Simulation summary

compound, case, method, remark, valence band offset relative to the wurtzite phase (anion-aligned) [eV], "ΔCBM vs. wurtzite, anion alignment [eV]"
rock salt GaN with Sc on 20.8% of the cation sites, "stress-free, one quasi-random Ga38Sc10N48 cell", HSE06 on r2SCAN+rVV10 geometries, not checked against measurements, 0.57, -0.36
ZB AlN containing 4.17% lithium and 8.33% titanium (cation basis), "stress-free, one quasi-random Al42Ti4Li2N48 cell", HSE06 on r2SCAN+rVV10 geometries, not checked against measurements, 0.17, -1.02
layered hexagonal (held flat) AlN with Gd on 8.33% of the cation sites, "stress-free, one quasi-random Al44Gd4N48 cell", HSE06 on r2SCAN+rVV10 geometries, not checked against measurements; 4f levels left out, 0.98, 0.01
planar-constrained hexagonal h-GaN with 50% of the cations replaced by Gd, "stress-free, one quasi-random Ga24Gd24N48 cell", HSE06 on r2SCAN+rVV10 geometries, not checked against measurements; 4f levels left out, 0.55, -0.17
zinc-blende phase of AlN in which zinc substitutes for 2.08% of the cations and oxygen for 2.08% of the anions, "stress-free, one quasi-random Al47ZnN47O cell", HSE06 on r2SCAN+rVV10 geometries, not checked against measurements, -0.01, -1.14
held-flat layered hexagonal Al0.67Sc0.33N with 6.25% O substituting on the anion sublattice and 2.08% charge-compensating vacancies on the cation sublattice, "stress-free, one quasi-random Al31Sc16N45O3 cell", HSE06 on r2SCAN+rVV10 geometries, not checked against measurements, 1.03, -0.43
"GaN in the flat-layer P6_3/mmc-type hexagonal structure (planarity imposed), with Mg on 25% and Zr on 25% of cation sites", "stress-free, one quasi-random Ga24Mg12Zr12N48 cell", HSE06 on r2SCAN+rVV10 geometries, not checked against measurements, 0.32, -0.32
ZB Al0.67Sc0.33N containing 2.08% magnesium and 2.08% hafnium (cation basis), "stress-free, one quasi-random Al30Sc16HfMgN48 cell", HSE06 on r2SCAN+rVV10 geometries, not checked against measurements, 0.01, -0.85
B3-type GaN with Nd at 16.7% cation-site occupancy, "stress-free, one quasi-random Ga40Nd8N48 cell", HSE06 on r2SCAN+rVV10 geometries, not checked against measurements; 4f levels left out, -0.05, -0.08
ZB GaN containing 8.33% magnesium and 8.33% titanium (cation basis), "stress-free, one quasi-random Ga40Mg4Ti4N48 cell", HSE06 on r2SCAN+rVV10 geometries, not checked against measurements, 0.02, 0.15
"GaN in the flat-layer P6_3/mmc-type hexagonal structure (planarity imposed), with Ca on 16.7% and Hf on 16.7% of cation sites", "stress-free, one quasi-random Ga32Ca8Hf8N48 cell", HSE06 on r2SCAN+rVV10 geometries, not checked against measurements, 0.19, 0.06
zinc blende GaN with Ca on 16.7% of the cation sites and Ti on 16.7% of the cation sites, "stress-free, one quasi-random Ga32Ca8Ti8N48 cell", HSE06 on r2SCAN+rVV10 geometries, not checked against measurements, -0.13, 0.01